Simulation summary

B4 ZnO, neutral Zn vacancy (V_Zn), 36-atom cell, O-rich
functional: DFT-PBEsol
formation energy E_f: 2.47 eV

Mg4ZnO5 (C2/m), (100) surface, 4.3 Å film
functional: DFT-PBEsol
mean nearest-neighbor separation: 1.860 Å
film thickness t from the outermost nuclear positions: 3.355 Å
closest atom–atom distance: 1.812 Å

SnGe2Si3N8 (Pm), Bi substituting for Si (site 1 of 3), 1 in 6
functional: DFT-PBE
remark: doubtful
total magnetization of the cell: 0.500 μB
maximum local spin moment: 0.083 μB

TiV3Co2Pd2Si4 (Pm, #6)
functional: DFT-PBEsol
E_f: -0.67 eV/atom

Li2MgPb (P63/mmc), neutral Mg vacancy, 24-atom cell, from the pure elements
functional: PBE+D3
remark: doubtful: it includes the strain energy of another functional's geometry
formation energy E_f: 0.99 eV

Cu, (111)-cut slab, about 8 Å thick, with Pd for the outermost Cu
functional: DFT-r2SCAN
N(E) within ~0.2 eV of E_F: 0.416 states/eV per atom

As (Cmce, #64), nanosheet, 3 layers
functional: r²SCAN+rVV10
calculated electronic band gap: 0.39 eV
observed: bulk As (orthorhombic, Cmce): band gap = 0.3 eV (approximate, electrical gap, conductivity vs temperature)

TlSbPBr (R3m, #160)
functional: DFT-PBEsol
lattice constant a: 3.962 Å
c-axis lattice parameter: 24.10 Å
theoretical density: 6.647 g/cm3
mean nearest-neighbor separation: 2.868 Å
closest atom–atom distance: 2.656 Å

(100) ZrTiO4 surface (I-4m2, #119), 5.9 Å film
functional: DFT-PBE
ionization energy: 6.64 eV

beta-Sn3N4
functional: revPBE
calculated electronic band gap: 0.19 eV
observed: Sn3N4 (γ, spinel, Fd-3m): band gap = 1.55 eV

Tl4Br3Cl (Pm-3m, #221)
functional: DFT-PBE
remark: doubtful: it includes the strain energy of another functional's geometry
mixing energy relative to TlBr and TlCl in the Fm-3m structure: 4.616 meV/atom

MgSc2Ga2 (P4/mbm, #127), Al-for-Mg substitution (Al_Mg), 1 in 6
functional: DFT-PBEsol
substitution energy: -0.36 eV

YNbO4 (P2/c, #13)
functional: SevenNet-0+D3(BJ) (machine-learned potential)
E_f: -3.17 eV/atom

MnFe5 (P-3m1, #164)
functional: r²SCAN+rVV10
remark: doubtful
E_f: 0.07 eV/atom

SnF4 (I4/mmm, #139), nanosheet, 2 layers
functional: rev-vdW-DF2
energy of cleavage: 0.37 J/m^2

(100) Si2CGe surface (Pmn21, #31), 6.6 Å film
functional: DFT-PBEsol
mean nearest-neighbor separation: 1.980 Å
film thickness t from the outermost nuclear positions: 6.417 Å
closest atom–atom distance: 1.789 Å